{"compound": "NiPdGe2", "space_group": "Pmn2_1", "system": "(001)-plane biaxial strain: -4.5%, cell clamped out of plane", "method": "GGA-PBEsol", "D(E) averaged from about 0.2 eV below to about 0.2 eV above E_F [states/eV per atom]": 0.269, "total energy per atom referenced to zero strain [meV/atom]": 73.48, "average in-plane stress (tensile positive) [GPa]": -19.94}
{"compound": "AlB2-type HfB2", "space_group": "P6/mmm", "method": "PBE+U", "D(E) averaged from about 0.2 eV below to about 0.2 eV above E_F [states/eV per atom]": 0.100}
{"compound": "ScVTe10", "system": "sheet, biaxial strain ε_∥ = +0.8%", "method": "GGA-PBE", "D(E) averaged from about 0.2 eV below to about 0.2 eV above E_F [states/eV per atom]": 0.380, "spin polarization P close to the Fermi level [%]": 34.31, "max. atomic spin moment m_s [Bohr magnetons]": 1.138, "total energy per atom referenced to zero strain [meV/atom]": 1.024, "average in-plane stress (tensile positive) [N/m]": 0.485}
{"compound": "HfWO4", "space_group": "Cmmm", "method": "r²SCAN", "D(E) averaged from about 0.2 eV below to about 0.2 eV above E_F [states/eV per atom]": 0.685}
{"compound": "Ba2Cu2PSb", "space_group": "P-6m2", "system": "+2% biaxial strain in the (0001) plane", "method": "GGA-PBEsol", "remark": "doubtful", "D(E) averaged from about 0.2 eV below to about 0.2 eV above E_F [states/eV per atom]": 0.182, "total energy per atom referenced to zero strain [meV/atom]": 6.528}
{"compound": "InCuSn2", "space_group": "Pmma", "method": "GGA-PBEsol", "D(E) averaged from about 0.2 eV below to about 0.2 eV above E_F [states/eV per atom]": 0.406}
{"compound": "Co2PdNiGe4", "space_group": "Pm", "system": "+1.5% equibiaxial strain in (001)", "method": "GGA-PBE", "D(E) averaged from about 0.2 eV below to about 0.2 eV above E_F [states/eV per atom]": 0.460, "total energy per atom referenced to zero strain [meV/atom]": 3.970, "average in-plane stress (tensile positive) [GPa]": 2.973}
{"compound": "rock salt YBi", "method": "LDA", "D(E) averaged from about 0.2 eV below to about 0.2 eV above E_F [states/eV per atom]": 0.146, "shear modulus (VRH average) [GPa]": 37.04, "isotropic Young's modulus in the Voigt–Reuss–Hill (VRH) scheme [GPa]": 93.03, "c11 [GPa]": 157.8, "c12 [GPa]": 16.35, "c44 [GPa]": 23.29}
{"compound": "HfNbO4", "space_group": "R-3m", "method": "GGA-PBEsol", "D(E) averaged from about 0.2 eV below to about 0.2 eV above E_F [states/eV per atom]": 0.964}
{"compound": "Sn2TeS2Se", "system": "sheet", "method": "GGA-PBE", "D(E) averaged from about 0.2 eV below to about 0.2 eV above E_F [states/eV per atom]": 0.200}
{"compound": "GaTaSe4", "space_group": "Cmmm", "method": "r2SCAN+rVV10", "D(E) averaged from about 0.2 eV below to about 0.2 eV above E_F [states/eV per atom]": 0.157}
{"compound": "Ni2SeO", "space_group": "P4/mmm", "method": "GGA-PBEsol", "D(E) averaged from about 0.2 eV below to about 0.2 eV above E_F [states/eV per atom]": 0.896, "average v_F [10⁵ m/s]": 4.507, "spin polarization P close to the Fermi level [%]": -6.04, "max. atomic spin moment m_s [Bohr magnetons]": 0.443}
{"compound": "Nb2Se5", "space_group": "I4/mmm", "system": "under 6 GPa pressure", "method": "optB86b-vdW", "D(E) averaged from about 0.2 eV below to about 0.2 eV above E_F [states/eV per atom]": 0.709}
{"compound": "Ta4WN5", "space_group": "P-6m2", "system": "uniaxial strain ε = +2% along [0001]", "method": "r²SCAN", "D(E) averaged from about 0.2 eV below to about 0.2 eV above E_F [states/eV per atom]": 0.239, "total energy per atom referenced to zero strain [meV/atom]": 8.969, "uniaxial stress σ (positive in tension) [GPa]": 13.28}
{"compound": "NiCo2Al6", "space_group": "P4/mmm", "system": "at 4 GPa", "method": "r²SCAN", "D(E) averaged from about 0.2 eV below to about 0.2 eV above E_F [states/eV per atom]": 0.435}
{"compound": "TiAl3N4", "space_group": "Pm-3m", "method": "GGA-PBE", "D(E) averaged from about 0.2 eV below to about 0.2 eV above E_F [states/eV per atom]": 0.178}